DFT results

formula  space group  system  method  remark  result
ScNbO<sub>4</sub>  P-4m2  -  PBE  -  V/N 11 Å³ per atom
Sn<sub>2</sub>ZnO<sub>3</sub>  -  2D sheet  r2SCAN  doubtful: it relaxed to a cell whose proportions differ from the given one's by over 8%  minimum optical phonon frequency ω<sub>min</sub> at the Γ point (imaginary modes negative) 37.47 cm⁻¹
Li<sub>2</sub>ClI  R-3m  -2.4% (10-10) biaxial strain  LDA  -  lattice constant a 3.888 Å; lattice parameter c 18.17 Å; crystal density 3.771 g/cm^3; ⟨d<sub>NN</sub>⟩ 2.602 Å; shortest Cl–neighbor distance in the first coordination shell 2.535 Å; longest Cl–X distance (X = first-shell neighbor) 2.664 Å
Hf<sub>3</sub>ZrO<sub>8</sub>  P1  -1.5% (001) biaxial strain  r2SCAN  -  lattice constant a 4.949 Å; b 4.978 Å; lattice parameter c 5.291 Å; crystal density 9.613 g/cm^3; ⟨d<sub>NN</sub>⟩ 2.044 Å; shortest Hf–neighbor distance in the first coordination shell 2.008 Å